band alignment (HSE06, as a correction to r2SCAN+rVV10) predicts that AsP3S6 (001) (space group P2_1/m, No. 11) (remark: about 0.5 eV less on a face of like energy) has a band-edge overpotential for oxygen evolution χ(O₂) at pH 7 (HSE06) of 0.94 eV.

band alignment (HSE06, as a correction to r2SCAN+rVV10) gives CdMg3Se4 (010) (space group Pmn2_1, No. 31) (against: water) (remark: about 0.4 eV less on a face of like energy) a band-edge overpotential for oxygen evolution χ(O₂) at pH 7 (HSE06) of 1.61 eV.

band alignment (HSE06, as a correction to r2SCAN+rVV10) predicts that WSeS (0001) (space group P-3m1, No. 164) (remark: about 0.7 eV less on a face of like energy) has a band-edge overpotential for oxygen evolution χ(O₂) at pH 7 (HSE06) of 0.13 eV.